formula	symmetry	system	functional	remark	result
Sn2Si2CGe3	R3m, no. 160	at 3 GPa	DFT (PBEsol)	-	density of states N(E) averaged over approximately E_F ± 0.2 eV 0.260 states/eV per atom
B2 NiAl	-	-	PW91	-	density of states N(E) averaged over approximately E_F ± 0.2 eV 0.423 states/eV per atom; ⟨v_F⟩ 6.946 10⁵ m/s
HfZrTi2Si4	Pm, no. 6	+3% biaxial strain in the (010) plane	vdW-DF	-	density of states N(E) averaged over approximately E_F ± 0.2 eV 0.361 states/eV per atom; E_strained − E_unstrained 21.53 meV atom⁻¹; avg. in-plane stress (+ = tension) 6.274 GPa
ZrN	P63/mmc	-3% biaxial strain in the (0001) plane	WC	-	density of states N(E) averaged over approximately E_F ± 0.2 eV 0.296 states/eV per atom; E_strained − E_unstrained 40.49 meV atom⁻¹; avg. in-plane stress (+ = tension) -18.66 GPa
VMoSe2Te2	P-6m2, no. 187	-	r²SCAN+rVV10	-	density of states N(E) averaged over approximately E_F ± 0.2 eV 0.078 states/eV per atom; degree of spin polarisation around E_F -91.75 %; largest atomic spin magnetic moment 1.114 μB
Sr2ZrNbO6	P4/mmm, no. 123	-	DFT (PBEsol)	-	density of states N(E) averaged over approximately E_F ± 0.2 eV 0.209 states/eV per atom
TiWO5	Amm2, no. 38	+2.25% shear strain between [100] and [010]	DFT (PBEsol)	-	density of states N(E) averaged over approximately E_F ± 0.2 eV 0.087 states/eV per atom; E_strained − E_unstrained 1.325 meV atom⁻¹; shearing stress (τ) 1.452 GPa
hcp Rh	P63/mmc	at 4.5 GPa	LDA (VWN)	-	density of states N(E) averaged over approximately E_F ± 0.2 eV 1.626 states/eV per atom; ⟨v_F⟩ 3.888 10⁵ m/s
Ta6GeSi	Pm-3, no. 200	+2% biaxial strain in the (001) plane, other dimensions held	r2SCAN meta-GGA	-	density of states N(E) averaged over approximately E_F ± 0.2 eV 0.979 states/eV per atom; E_strained − E_unstrained 18.37 meV atom⁻¹; avg. in-plane stress (+ = tension) 8.577 GPa
CoNi3Ge2Si2	Pm, no. 6	-	DFT (PBE)	-	density of states N(E) averaged over approximately E_F ± 0.2 eV 0.281 states/eV per atom
fcc Rb	-	-	WC	-	density of states N(E) averaged over approximately E_F ± 0.2 eV 0.898 states/eV per atom; ⟨v_F⟩ 7.197 10⁵ m/s
TaTiSi2	Cmmm, no. 65	+1.6% biaxial strain in the (010) plane, other dimensions held	DFT-LDA	-	density of states N(E) averaged over approximately E_F ± 0.2 eV 0.535 states/eV per atom; E_strained − E_unstrained 10.64 meV atom⁻¹; avg. in-plane stress (+ = tension) 7.041 GPa
NiCu2Zn	P4/mmm, no. 123	+2% biaxial strain in the (001) plane	RPBE	-	density of states N(E) averaged over approximately E_F ± 0.2 eV 0.309 states/eV per atom; ⟨v_F⟩ 6.142 10⁵ m/s; E_strained − E_unstrained 4.340 meV atom⁻¹; avg. in-plane stress (+ = tension) 2.748 GPa
Fe3NiP4	Pm, no. 6	+1.5% uniaxial strain along [100]	DFT (PBE)	-	density of states N(E) averaged over approximately E_F ± 0.2 eV 0.401 states/eV per atom
TiTaRe2	Pmmm	+2% biaxial strain in the (010) plane	r2SCAN meta-GGA	-	density of states N(E) averaged over approximately E_F ± 0.2 eV 0.468 states/eV per atom
PdPtGeSi	Pm, no. 6	+2% biaxial strain in the (001) plane, other dimensions held	DFT (PBE)	-	density of states N(E) averaged over approximately E_F ± 0.2 eV 0.251 states/eV per atom
CrMoN2	P-3m1, no. 164	-	r²SCAN+SOC	doubtful	density of states N(E) averaged over approximately E_F ± 0.2 eV 0.650 states/eV per atom; ⟨v_F⟩ 4.518 10⁵ m/s
ZrZnSi	P-62m, no. 189	-	DFT (PBEsol)	-	density of states N(E) averaged over approximately E_F ± 0.2 eV 0.308 states/eV per atom
WMo2	P-3m1, no. 164	-	DFT (PBE)	-	density of states N(E) averaged over approximately E_F ± 0.2 eV 0.557 states/eV per atom; ⟨v_F⟩ 7.552 10⁵ m/s
Ti4CN3	C2/m, no. 12	-0.8% uniaxial strain along [100]	DFT-LDA	-	density of states N(E) averaged over approximately E_F ± 0.2 eV 0.366 states/eV per atom; E_strained − E_unstrained 0.917 meV atom⁻¹; longitudinal stress in uniaxial tension (+) or compression (−) -3.877 GPa
TaWS4	-	2D sheet	DFT (PBEsol)	-	density of states N(E) averaged over approximately E_F ± 0.2 eV 0.402 states/eV per atom
TiWC	P3m1, no. 156	-	DFT (PBEsol)	-	density of states N(E) averaged over approximately E_F ± 0.2 eV 0.330 states/eV per atom; ⟨v_F⟩ 2.261 10⁵ m/s
TiNbRu2	P4/mmm, no. 123	-	PBE+rVV10L	-	density of states N(E) averaged over approximately E_F ± 0.2 eV 0.800 states/eV per atom; ⟨v_F⟩ 3.300 10⁵ m/s
cubic perovskite BaFeO3	-	-	PW91	-	density of states N(E) averaged over approximately E_F ± 0.2 eV 0.215 states/eV per atom; degree of spin polarisation around E_F -14.18 %; largest atomic spin magnetic moment 2.896 μB